{"formula": "Ta(110) on BeAl2O4(100) (olivine structure)", "xc": "r2SCAN+rVV10", "interfacial distance [Å]": 2.04}
{"formula": "Ir(001) on SrF2(111) (fluorite structure)", "xc": "r2SCAN+rVV10", "interfacial distance [Å]": 2.27}